Calculated properties

At the r²SCAN level, InRuO4 (P21/c) shows a lowest energy among non-FM spin configurations, referenced to FM of -129.5 meV per magnetic atom.